DFT results

Si-terminated MnP-type NiSi(001) with 7.8 O atoms per nm², deposited at random and annealed, average of 2 samples, as-cut top layer 0.59 Å above the next (Ni) layer, surface cell area 103 Å² / DFT-r2SCAN (remark: the bare face reconstructs in this cell) / mean Ni–O bond distance across the interface between added atoms and substrate: 2.03 angstrom / mean Si–O bond distance across the interface between added atoms and substrate: 1.65 angstrom